Computed values

formula  symmetry  method  harmonic average of the effective mass of holes over crystal directions [mₑ]
GaAlS3  Cc  DFT-PBE  1.543
Ba4TeSe3  Pm-3m  PBE+D3  0.424